Simulation summary

According to PBEsol, Pd impurity at the fcc-Cu Σ13(431)[-111] STGB (solute coverage of one atom per 0.98 nm²) (remark: the same calculation in r2SCAN missed its lab check) has a lowest segregation energy, referenced to a substitutional site in bulk Cu (negative values favour segregation) of -0.31 eV.